Simulation summary

| compound | symmetry | case | theory | remark | result |
|---|---|---|---|---|---|
| the gas-phase reaction Sn(NH2)2(NMe2)2 → Sn(NH2)(NMe2)2 + NH2 | - | - | ωB97M(2)//PBE0-D3(BJ) | not checked against measurements | reaction enthalpy for bond cleavage at 298 K 304.1 kJ/mol |
| GaAs | F-43m | ordered alloy with Be on 1 of 8 Ga sites, neutral Ga7BeAs8 cell of symmetry F-43m, in shear on (111) along [11-2], other stresses relaxed | DFT-r2SCAN | on a k-mesh that may miss the band edges | calculated energy gap between the highest occupied and lowest unoccupied states at 17.5% shear strain (vanishing if the guest species supplies carriers) 0.00 eV; calculated energy gap between the highest occupied and lowest unoccupied states at 21% shear strain (vanishing if the guest species supplies carriers) 0.00 eV; calculated energy gap between the highest occupied and lowest unoccupied states at 24.5% shear strain (vanishing if the guest species supplies carriers) 0.00 eV; calculated energy gap between the highest occupied and lowest unoccupied states at 28% shear strain (vanishing if the guest species supplies carriers) 0.00 eV; calculated energy gap between the highest occupied and lowest unoccupied states at 31.5% shear strain (vanishing if the guest species supplies carriers) 0.00 eV; calculated energy gap between the highest occupied and lowest unoccupied states at 35% shear strain (vanishing if the guest species supplies carriers) 0.00 eV |
| the Al adatom on La-terminated C15 Al2La(331) | - | ideal cut, lowest-energy termination | RPBE | not checked against measurements; this ideal face wouldn't be stable in equilibrium | effective energy of formation at 300 °C with respect to the bulk stoichiometric crystal -0.07 eV |
| PF$_2$ on the Al/Ir-terminated (110) surface of IrAl | - | - | rev-vdW-DF2 | this method missed its lab check | E$_f$ [HF(g)/PH$_3$(g)/H$_2$(g) reference] -2.87 eV |
| Cl substituting for O in free-standing monolayer SnO | - | - | dielectric-dependent range-separated hybrid r2SCAN | the same atoms are lower as another defect; such values missed their lab check | (+1/0) thermodynamic transition level above the valence band edge 3.05 eV; (+1/0) thermodynamic transition level below the conduction band edge 2.57 eV; vacuum-referenced (+1/0) charge transition level -4.01 eV; (0/−1) thermodynamic transition level above the valence band edge 3.58 eV; (0/−1) thermodynamic transition level below the conduction band edge 2.04 eV; vacuum-referenced (0/-1) charge transition level -3.47 eV |
| cubic AlPt | No. 198 | unsupported nanowire of diameter 1.5 nm with its axis along [110], made, 84 atoms per repeat, as Al42Pt42 | RPBE on rescaled r2SCAN geometries | functionals differ widely on its moments | density of states at the Fermi level 0.345 states/(eV atom) |
| gaseous TaClBr2 | - | name: dibromochlorotantalum | B2GP-PLYP-D3(BJ)//ωB97X-D3(BJ) | the singlet is spin-contaminated, so the true gap may differ much; a ground state's spin is unsure | S–T gap E$_{singlet}$ − E$_{triplet}$ (without ZPVE) 0.02 eV |
| tetragonal P42/nmc Hf$_{0.5}$Zr$_{0.5}$O$_2$ with Ce substituting 6.25% of the cations | - | clamped to the polar phase's (001) plane at -1% biaxial strain, in its own lowest orientation, one quasi-random Hf15Zr15Ce2O64 cell | r2SCAN+rVV10 | this method missed its lab check | energy referenced to the polar Pca21 film 41.2 meV per formula unit |
| W(110) (clean surface) | - | reaction Hf(NEtMe)4 → Hf(NEtMe)3* + NEtMe* (Hf(NEtMe)4 = tetrakis(ethylmethylamido)hafnium) at a full inhibitor layer of acetic acid (bound by AcOH → C2H3O2* + ½ H2; 7.4 per nm²), 1.48 nm² cell | rev-vdW-DF2//r2SCAN+rVV10 | not checked against measurements; a surface atom is drawn up, over an unknown barrier; from a constrained structure, not a true saddle; the inhibitors move aside, over an unknown barrier | ΔE$_{TS}$ (vs. separated reactants) 6.79 eV; activation energy from the adsorbed state 7.36 eV; change in transition-state energy on inhibition, inhibited minus uninhibited, most favourable site on each surface 9.49 eV |
| In_1 on clean InAs(110) | - | - | r2SCAN+rVV10 | this method missed its lab check on barriers | E$_d$ (hopping, easiest direction) 0.188 eV; activation energy for adatom hopping in the second easiest direction 0.534 eV |
| gas-phase dissociative ionization e⁻ + V(NEtMe)4 → V(NEtMe)3⁺ (rearranged) + NEtMe + 2 e⁻ | - | - | r2SCAN-D4//ωB97X-D3(BJ) | not checked against measurements | 0 K thermochemical limit for the reaction 8.32 eV |
| breaking of the Si–N bond by two molecules of aqueous HF in a Si(NH$_2$)$_3$-NH$_2$ cluster representing silicon nitride | - | 3 further explicit waters, etchant at 1 mol/L, its parts already together, associative path | DLPNO-CCSD(T)/CBS//B3LYP-D4 plus ωB97M-V/SMD solvation | this method missed its lab check | relative Gibbs energy of the post-reaction complex (25 °C, separated reactants as zero) -117.9 kJ/mol |